Simulation summary

HISS run on interstitial hydrogen near the interfaces of SiO2 with the two polar faces of Al0.25Ga0.75N, 3.6 Å inside the amorphous SiO2 from interface 2, where it meets the N face (000-1) of Al0.25Ga0.75N, charge +1 geometry bonded to 1 O, charge -1 geometry bonded to 1 Ga (remark: one site in one model; includes a wider rearrangement of the stack; the same calculation in HSE06 missed its lab check) finished: (+1/-1) charge transition level above the VBM of Al0.25Ga0.75N = 3.78 eV
r2SCAN+rVV10 run on hydrogen-terminated germanium (111) with one hydrogen atom on every surface atom, loss peak (mostly the Ge-H stretch of GeH bonded to three Ge) in the infrared difference spectrum (after less before, reacting groups only, field normal to the surface, 20 cm-1 line width) of the step Ge-H* + SiMe3(NMe2) → Ge-SiMe3* + HNMe2, cell area 1.2 nm² (remark: the product may have lower forms) finished: harmonic normal-mode frequency = 2050 cm⁻¹
r2SCAN run on an extra O atom in amorphous Ni50Ta50, in one cell, at the highest saddle of the easiest endless path, with nearby atoms Ni 1.88, Ta 2.05, Ta 2.07, Ta 2.15, Ta 2.59 Å away, without zero-point energy (remark: not checked against measurements; for H in metallic glasses such barriers are mostly above the measured ones; a learned potential made the glass) finished: activation energy for permeation per atom relative to triplet O2 gas = -1.89 eV, diffusion energy barrier = 2.06 eV
B3LYP-D4/C-PCM run on the third transition state in the aqueous cleavage of the Hf-O bond of Hf(OH)3-OHf(OH)3 (a cluster model of HfO2) by H3PO4, 2 further explicit waters, etchant at 1 mol/L, a path on which the metal first binds the new group; at this point: H transfer finished: Hf(central)–O(leaving) bond length = 2.143 angstrom, modulus of the imaginary frequency ω_i = 948 cm⁻¹
harmonic transition-state theory on RPBE//rev-vdW-DF2 run on the reaction Rh(CH2CHCH2)3* → Rh(CH2CHCH2)2(CH2CHCH)* + H* on Rh(111) precovered with 7.6 CO per nm², 1.57 nm² cell (remark: an adsorbed state may be short-lived; may be too fast, as any rise to the separated fragments isn't counted; the reactant is unbound in this method, so this means little) finished: lg(k_fwd/s⁻¹) at 200 °C = 6.2, lg(k_fwd/s⁻¹) at 300 °C = 7.5, lg(k_fwd/s⁻¹) at 400 °C = 8.3
RPBE//rev-vdW-DF2 run on SiH2Br2* → SiH2Br* + Br* on Si-terminated ZrSi2(021) (c < a < b) (remark: the saddle is mainly another motion than the bond's breaking; the reactant is unbound in this method, so this means little) finished: E_TS − E_IS, with the adsorbed reactant as initial state = 0.35 eV
r2SCAN run on Ru-for-Al substitution at the Σ9 (221)[1-10] STGB of CsCl-type NiAl, Γ = 1/0.74 atoms/nm² (remark: not checked against measurements; the cut leaves faces that lie above the crystal's plain ones) finished: solute-induced change in the work of separation per solute atom in the Rice-Wang model, lowest-energy site on either fracture surface (negative = embrittling) = 0.18 eV, W_sep(segregated) − W_sep(clean), solute at the lowest-energy site on either fracture surface = 0.04 J/m2, free surface segregation energy E_seg (bulk NiAl substitutional reference, solute in its lowest-energy site on either fracture surface, exothermic negative) = -0.79 eV
rev-vdW-DF2//r2SCAN+rVV10 run on W(110) with a half-monolayer (2×1) array of O adatoms in 3-fold hollow positions, reaction H2S → SH* + H* (dissociative adsorption), 1.13 nm² surface cell (remark: r2SCAN+rVV10 missed its lab check on barriers) finished: surface reaction barrier from the adsorbed reactant, E_act = 0.21 eV, TS energy vs. separated reactants = -0.49 eV, reverse activation barrier E_a(rev) = 1.38 eV